Computed values

Crystal  Symmetry  Case  Functional  Remark  Result
calcium disilicide  R3̄m  0.2 at.% Ca-rich  r2SCAN + dilute-defect thermodynamics  this method missed its lab check on diffusion in compounds  effective activation energy at 300 °C of diffusion by the Ca vacancy, formation plus migration (in the basal plane) 3.67 eV; effective activation energy at 300 °C of diffusion by the Si vacancy, formation plus migration (in the basal plane) 0.62 eV; effective activation energy at 300 °C of diffusion by the divacancy, formation plus migration (in the basal plane) 3.36 eV; effective activation energy at 300 °C of diffusion by the Ca interstitial, formation plus migration (in the basal plane) 3.42 eV; effective activation energy at 300 °C of diffusion by the Si interstitial, formation plus migration (in the basal plane) 3.24 eV
calcium monosilicide  Cmcm  0.2 at.% Si-rich  PBEsol + dilute-defect thermodynamics  the same calculation in r2SCAN missed its lab check on diffusion in compounds  effective activation energy at 300 °C of diffusion by the Ca vacancy, formation plus migration (along a) 1.84 eV; effective activation energy at 300 °C of diffusion by the Ca interstitial, formation plus migration (along a) 5.26 eV